With r²SCAN, we obtain for B trapped at a vacancy in W [Im-3m] (B next to 5 W) a d_min(B-W) of 2.36 Å and a distance from B to the nearest ideal W lattice site (vacant) of 0.77 Å.